Formula & Space group & Case & Functional & Remark & Result \\
\hline
orthorhombic HfCu2BaSe4 & I222, #23 & - & TM & doubtful: it includes the strain energy of another functional's geometry & formation energy from the elements -0.95 eV/atom \\
orthorhombic Cd2Zn2STe3 & Cmm2, #35 & - & PBEsol & - & ΔH_mix relative to Cd4STe3 (P-43m) and Zn4STe3 (P-43m) 10.43 meV per atom \\
NaO2Cl & C2/c & (100) surface, 14.5 Å film & HSE06 & - & calculated minimum vertical band gap 4.542 eV \\
orthorhombic AgCu5Ti4 & Cmmm, #65 & - & PBEsol & - & formation energy from the elements -0.03 eV/atom \\
Co2Pt3Cu & P4/mmm & (101) surface, 5.2 Å film & SevenNet-0 (machine-learned potential) & - & surface energy per unit area 1.93 J m⁻² \\
(010) monoclinic CoSc4Sb surface & C2/c, #15 & 12.2 Å film & r2SCAN & - & surface energy per unit area 0.84 J m⁻² \\
orthorhombic HgCd3SeS3 & Amm2, #38 & - & r2SCAN & - & atomic volume 26.5 Å3/atom \\
monoclinic PtCo4Ir2 & C2, #5 & - & r2SCAN & - & length of lattice vector a 4.492 Å; cell parameter along the b axis 18.60 Å; c 2.688 Å; ρ_calc 15.05 g/cm³; ⟨dNN⟩ 2.573 Å; average distance between Pt and its 12 nearest neighbours 2.654 Å \\